Simulation summary

| Compound | System | Theory | Remark | Core-level Cl 2p3/2 binding energy (from the vacuum level of the adsorbate-free surface, calibrated to one measured line) [eV] |
|---|---|---|---|---|
| bare α-Al2O3(0001) | Cl atom (bonded to Ti, and to Al of the surface; Cl-Ti 2.66 Å, Cl-surface Al 2.21 Å; one of 2 alike) of intact adsorbed TiCl4, coverage 0.73 per nm² | HSE06 ΔSCF on r2SCAN+rVV10 geometries | its lab check passed, but had no case like this; partly dissociated, with a bond stretched by over 18% | 204.21 |